Computed values

At the r2SCAN with HSE06 band edges level, As_O in zeta-Nb2O5 (8f position, CN = 2 (Nb), average neighbour distance 1.94 Å) (remark: a lower state may be missing; a further charge may be stable; this method missed its lab check) shows a maximum stable charge state, q_max of 5 e and a lowest charge state that is stable of -1 e.